First-principles data

Formula & System & Method & Remark & Etch product desorption energy [eV] \\
\hline
β-ZrF4 (100) surface & reaction Zr(OCH3)* + 3 F* → Zr vacancy + ZrF3(OCH3)(g) at a top Zr atom (originally bonded to 6 F), periodic surface cell, 1.54 nm² in area & ωB97M-V//r²SCAN+rVV10 & not checked against measurements & 3.90 \\
α-AlF3(01-12) with a single AlF3 ad-unit & reaction Al(PMe3)2* + 3 F* → AlF3(PMe3)2(g) at the added Al atom (originally bonded to 5 F), periodic surface cell, 1.92 nm² in area & r²SCAN+rVV10 & not checked against measurements; a state may be metastable & 3.63 \\